r2SCAN+rVV10 gives C14H14F3NO2 in P-1 a theoretical minimum direct energy gap of 4.52 eV.
HSE06 predicts that Ba2ThO4 in Pbam has a theoretical minimum direct energy gap of 4.68 eV, a theoretical band gap with SOC of 4.30 eV and a theoretical lowest direct energy gap with spin–orbit effects of 4.50 eV.
HSE06 gives K4(O2)6Br in Im-3 a theoretical minimum direct energy gap of 1.54 eV.
HSE06 gives LiGaF4 in Cmmm a theoretical minimum direct energy gap of 8.16 eV and a theoretical band gap with SOC of 8.16 eV.
r2SCAN predicts that BaGe2F6 in C2/c has a theoretical minimum direct energy gap of 5.11 eV.
HSE06 gives Na2MgGeO4 in Pc a theoretical minimum direct energy gap of 5.27 eV and a theoretical band gap with SOC of 5.16 eV.
HSE06 gives Pb2SeBr2 in R-3m a theoretical minimum direct energy gap of 2.00 eV, a theoretical band gap with SOC of 1.45 eV and a theoretical lowest direct energy gap with spin–orbit effects of 1.45 eV.
HSE06 predicts that RbScSe2 in P63/mmc has a theoretical minimum direct energy gap of 3.14 eV, a theoretical band gap with SOC of 2.18 eV and a theoretical lowest direct energy gap with spin–orbit effects of 2.98 eV.